cobalt-doped tetragonal HfO2 (space group P42/nmc) with Co on 6.25% of its cation sites and compensating vacancies on 3.12% of its O sites, zero pressure, one Hf30Co2O62 SQS
functional: r2SCAN+rVV10
remark: the tetragonal cell is distorted, and is tetragonal only on average
mean Born effective charge of Co: 2.32 e
mean Born effective charge of Hf: 5.18 e
mean Born effective charge of O: -2.58 e

an O vacancy near the interface of Hf0.5Zr0.5O2/SiO2 on Si(001), 0.1 Å into the amorphous Hf0.5Zr0.5O2 from interface 2, the first interface of SiO2 with Hf0.5Zr0.5O2, total charge +1, reaction: H in the O vacancy → the vacancy + H on a nearby anion
functional: r2SCAN + transition-state theory with a kT/h prefactor
remark: one path at one site in one model; the products have a lower arrangement; not checked against measurements
log10 of the zero-point-corrected reverse rate per second (at 125 °C): 8.2
log10 of the zero-point-corrected reverse rate per second (at 400 °C): 10.4

Y-doped wurtzite AlN with Y on 33.3% of cation sites, (0001) film, ε_xx = ε_yy = +3%, single SQS cell (Al32Y16N48)
functional: r2SCAN+rVV10
density: 3.976 g/cm³
effective polar phonon frequency (perpendicular to c): 499 cm-1
effective polar phonon frequency (along c): 415 cm-1

monoclinic HfO2 in P21/c, Au on Hf's site, charge -1, atom: O with 1 Au at 1.96 Å and 2 Hf at 2.03 to 2.19 Å, 2.0 Å from the defect
functional: HSE06 ΔSCF on r2SCAN geometries
remark: such values missed their lab check
core-level O 1s binding-energy shift (relative to the same site in the perfect crystal): 0.14 eV
core-level O 1s binding-energy shift (relative to the mean over O's sites in the perfect crystal): -0.12 eV

a C dangling bond (backed by three C, a C on a Si site of the top layer) near the interface of SiO2 on the polar faces of 4H-SiC (model 4), 0.9 Å into the 4H-SiC from interface 1, the Si face, (0001), of 4H-SiC against SiO2, total charge 0, reaction: C-H → bare C + H in a nearby bond
functional: RPBE + transition-state theory with a kT/h prefactor
remark: one path at one site in one model; the same calculation in HSE06 missed its lab check
log10 of the zero-point-corrected forward rate per second (at 125 °C): -40.8
log10 of the zero-point-corrected forward rate per second (at 400 °C): -18.6

AlCl3 adsorbate on the (0001) surface of α-quartz SiO2 with a geminal silanol coverage of 9.7 per nm², adsorbed without dissociation, 0.70/nm²
functional: r2SCAN+rVV10
net Bader charge on the adsorbate: 0.03 e
vacuum level shift on adsorption: 0.61 eV

single Ir atom adsorbed on Cu(100) at a biaxial strain of −1.5%
functional: transition-state theory on PBEsol with r2SCAN+rVV10's prefactor
remark: not checked against measurements; the prefactor is assumed, and may be tenfold off
rate per path of exchange with a surface atom (25 °C): 0.0070 s⁻¹
rate per path of exchange with a surface atom (100 °C): 6.1 s⁻¹
rate per path of exchange with a surface atom (250 °C): 14000 s⁻¹
rate per path of exchange with a surface atom (400 °C): 990000 s⁻¹

gas-phase reaction Ta(NMe2)5 + NH3 → Ta(NH2)(NMe2)4 + HNMe2
functional: transition-state theory on ωB97M(2)//PBE0-D3(BJ)
remark: not checked against measurements; the barrier from the reactants' complex may be much higher
log10 of the rate per molecule in s⁻¹ under 100 Pa of the co-reactant (200 °C): -0.7
log10 of the rate per molecule in s⁻¹ under 100 Pa of the co-reactant (300 °C): -0.3
log10 of the rate per molecule in s⁻¹ under 100 Pa of the co-reactant (400 °C): 0.0

Si2N2O on (001)-oriented Si, Si dangling bond (backed by three Si, a centre of the Pb family) near the interface, 0.8 Å into the Si from interface 1, total charge 0, reaction: Si-H → H in one of that atom's back bonds
functional: r2SCAN + harmonic transition-state theory
remark: one path at one site in one model; only H's modes are counted, with one too many at the saddle; no tunnelling; the same calculation in HSE06 missed its lab check
kinetic isotope effect on the forward rate, hydrogen over deuterium (at 125 °C): 1.4
kinetic isotope effect on the forward rate, hydrogen over deuterium (at 400 °C): 1.2

hole-induced peroxide defect (self-trapped holes, net charge +2) in amorphous In-Ga-Zn oxide of atomic ratio In:Ga:Zn = 1:1:4, in the few-Å vicinity of a VBM O atom, initially threefold coordinated (Zn 1.86 Å, Zn 1.89 Å, In 1.97 Å)
functional: DFT (r2SCAN)
remark: a learned potential made the glass; not checked against measurements, and a related check on crystals missed; one site in one model; the holes would rather be in the valence band
transition level below conduction band (+2/0): 1.84 eV
transition level above valence band (+2/0): -0.64 eV

the gas-phase dissociative electron attachment e⁻ + CHCl3 → CHCl2 + Cl⁻
functional: PBE0-D3(BJ)//ωB97X-D3(BJ)
remark: not checked against measurements
thermochemical threshold energy at 0 K: -0.46 eV

c-In2O3, vacancy–C defect pair (V_O–C_O), charge 0, atom: O with 4 In at 2.14 to 2.28 Å, 2.6 Å from the defect
functional: PBEsol ΔSCF on r2SCAN geometries
remark: such values missed their lab check
core-level O 1s binding-energy shift (relative to the perfect crystal): 0.48 eV